According to HSE06 on r2SCAN geometries, an O atom (bonded to 2 In, 1 Ga and 1 Zn; 3.27 Å from the defect) at an O vacancy holding one H (charge +1; as H on metal; the missing O was bonded to 2 In and 2 Zn; nearest metals In at 1.9 Å, Zn at 2.5 Å, In at 2.6 Å, Zn at 3.0 Å and Zn at 3.4 Å) in a-InGaZnO (In:Ga:Zn = 1:1:2) (remark: such values missed their lab check; a learned potential made the glass) has a ¹⁷O QCC (C_Q) of -1.76 MHz.
According to r2SCAN meta-GGA, an O atom (bonded to 2 In and 1 Ga; 3.28 Å from the defect) at interstitial H (charge +1; as a hydroxyl; nearest metals Zn at 2.5 Å, In at 2.5 Å, Zn at 2.7 Å, In at 2.8 Å and Ga at 3.5 Å) in a-InGaZnO (In:Ga:Zn = 3:1:2) (remark: such values missed their lab check; a learned potential made the glass; includes a lasting rearrangement of the glass) has a ¹⁷O QCC (C_Q) of 5.48 MHz and an EFG tensor asymmetry of 0.09.
According to HSE06 on r2SCAN geometries, an O atom (bonded to 3 In and 1 Ga; 3.49 Å from the defect) at an O vacancy (charge 0; the missing O was bonded to 3 In and 1 Ga; nearest metals In at 1.5 Å, Ga at 1.8 Å, In at 2.6 Å, In at 2.7 Å and Ga at 3.2 Å) in amorphous InGaZnO4 of low density (5.53 g/cm³) (remark: such values missed their lab check; a learned potential made the glass; includes a lasting rearrangement of the glass) has a ¹⁷O QCC (C_Q) of -2.53 MHz.
According to HSE06 on r2SCAN geometries, an O atom (of a hydroxyl; neighbours In at 2.16 Å (which has 6 O), In at 2.31 Å (6 O); H at 0.969 Å; 0.97 Å from the defect) at interstitial H (charge +1; as a hydroxyl; nearest metals In at 2.6 Å, In at 2.7 Å, Zn at 2.7 Å, Zn at 2.8 Å and Zn at 3.0 Å) in a-InGaZnO (In:Ga:Zn = 2:1:2) (remark: such values missed their lab check; a learned potential made the glass) has a ¹⁷O QCC (C_Q) of -6.61 MHz and an EFG tensor asymmetry of 0.18.